First-principles data

- Pb2TiSnO6 (space group Pmm2), +3.38% shear strain between [100] and [001]: DFT-LDA hole effective mass m_h* harmonically averaged over directions 0.557 m_0